ThSnSe (I4/mmm)
functional: phonons alone in PBEsol, at 300 K
electron λ_mfp(300 K): 17.5 nm

ScAu₂ (I4/mmm)
functional: phonons alone in PBEsol, at 300 K
electron λ_mfp(300 K): 17.1 nm

Pt2CuZn (Fm-3m)
functional: phonons alone in PBEsol, at 300 K
electron λ_mfp(300 K): 62.3 nm

Pd5ZnSe (P4/mmm)
functional: phonons alone in PBEsol, at 300 K
electron λ_mfp(300 K): 14.7 nm

LiAg₃ (Pm-3m)
functional: phonons alone in PBEsol, at 300 K
electron λ_mfp(300 K): 30.9 nm

LuNiPH (P4/nmm)
functional: phonons alone in PBEsol, at 300 K
electron λ_mfp(300 K): 5.7 nm

La3SiCl3 (Pm-3m)
functional: phonons alone in PBEsol, at 300 K
electron λ_mfp(300 K): 6.4 nm

Ti₅Sn₃S (P6₃/mcm)
functional: phonons alone in r2SCAN, at 300 K
electron λ_mfp(300 K): 3.7 nm